Simulation summary

The (0 0 1) face of Hf3TaSi4As4 (P4mm) was studied in the study of adsorption in HSE06+D4 (starting from r2SCAN's structures), where its HSE06+D4 adsorption energy of hydrogen equals -0.53 eV, its OH adsorption energy (HSE06+D4) equals 0.05 eV and its E_ads(H) − E_ads(OH) (HSE06+D4) equals -0.59 eV.
The (1 0 -1) face of La2Ti2Si2O11 (P2_1/c) was studied in r²SCAN (remark: perhaps lowered by a distortion), where its surface energy per unit area equals 1.1 J/m2.
CaY2Rh2GeSi2 (Cmcm) was studied in r²SCAN, where its magnetic moment equals 0.0 μ_B/atom.
Within r2SCAN+U, ordered FeSn0.0625Si0.9375O3 (P1) is found to have a shear modulus of 47 GPa and a Young's modulus of 120 GPa.
Tm2Ni3Si5 (Ibam) was studied in r²SCAN, where its mass per unit volume equals 7.49 g/cc, its E_hull (compound itself excluded from the hull) equals -12 meV per atom and its density of states at the Fermi level equals 0.25 per eV per atom.
Within the study of doping limits (r2SCAN, against HSE06's band edges), brownmillerite Sr2In2O5 (Ima2) is found to have an EF − EV at the p-type doping limit of 0.20 eV and an n-type doping limit (E_CBM − EF) of -0.47 eV.
Pd17Tl7 (P4/mmm) was studied in r²SCAN, where its magnetic moment equals 0.0 μ_B/atom.
Sr3Zr2O6 (Cmc2_1) was studied in r²SCAN, where its bulk elastic modulus equals 97 GPa.